First-principles data

- TaCo (P63/mmc), (10-10) surface, 4.3 Å film: mBEEF computed bandgap energy 0.00 eV